Simulation summary

Fe-site Mn (Mn_Fe) in Fe4PtPd in F-43m, #216 (site fraction 1/16) was studied in PET-OMat-S (machine-learned potential), where its energy of substitution equals 0.24 eV.

Rh substituting for Cu in Cu3N in Pm-3m (1 in 24) was studied in LDA (remark: doubtful: it includes the strain energy of another functional's geometry), where its energy of substitution equals 1.14 eV.

Ta-site Hf (Hf_Ta) (site 2 of 2) in ZrTiTa2Si8 in Pmm2, #25 (site fraction 1/8) was studied in r²SCAN-L (remark: doubtful: it includes the strain energy of another functional's geometry), where its energy of substitution equals -0.86 eV.

Pd-site Ni (Ni_Pd) in CaYRhPd in F-43m, #216 (site fraction 1/8) was studied in PBEsol, where its energy of substitution equals 1.23 eV.

Within LDA, Nb-site Zr (Zr_Nb) in LiNbTe2 in P63/mmc, #194 (site fraction 1/8) (remark: doubtful: it includes the strain energy of another functional's geometry) is found to have an energy of substitution of -1.18 eV.

Te-site Bi (Bi_Te) in Hg4S2SeTe in I-42m, #121 (site fraction 1/4) was studied in PBEsol, where its energy of substitution equals 1.14 eV.

W-site Re (Re_W) in WAl5 in P6322, #182 (site fraction 1/6) was studied in HSE06, where its energy of substitution equals -0.42 eV.

Cu-site Co (Co_Cu) (site 2 of 3) in AgCu7 in Fmmm, #69 (site fraction 1/28) was studied in r2SCAN, where its energy of substitution equals 0.50 eV.

Within r²SCAN+SOC, Zr-site La (La_Zr) in Zr2Si in I4/mcm, #140 (site fraction 1/16) (remark: doubtful: it includes the strain energy of another functional's geometry) is found to have an energy of substitution of 1.79 eV.

In-site Cd (Cd_In) in Ba2RuInO6 in Fm-3m, #225 (site fraction 1/4) was studied in PBEsol (remark: not the ground state), where its energy of substitution equals 1.70 eV.

Zn substituting for Cu in K2CuNiF6 in I4/mmm (1 in 4) was studied in optB88-vdW (remark: doubtful: it includes the strain energy of another functional's geometry), where its energy of substitution equals -2.31 eV.

Se-site Br (Br_Se) (site 2 of 2) in Zn4SSeTe2 in R3m, #160 (site fraction 1/6) was studied in r²SCAN+D3(BJ)+SOC (remark: doubtful: it includes the strain energy of another functional's geometry), where its energy of substitution equals 1.57 eV.